Computed values

* MnBaAs2 [P21/m]: r2SCAN formation energy -0.96 eV/atom
* ZnMoO4 [Fd-3m]: r2SCAN formation energy -1.91 eV/atom [lab value: ZnMoO4 (P-1): formation enthalpy = -1139.7 kJ/mol]
* Cr2CaF10 [C2]: r²SCAN+U formation energy -3.00 eV/atom
* Li4Rh2GaPb [I-42d]: PBE formation energy -0.39 eV/atom
* CrK3Te2 [Ibam]: r²SCAN+rVV10 formation energy -0.84 eV/atom
* MnNa6N3 [P63/mcm]: r2SCAN formation energy -0.15 eV/atom
* VSi2 (vanadium disilicide) [Fddd]: r2SCAN formation energy -0.44 eV/atom [lab value: VSi2 (hexagonal, P6222): formation enthalpy = -125.6 kJ/mol]
* ThCrMnSrO6 [P-1]: r²SCAN+U formation energy -3.03 eV/atom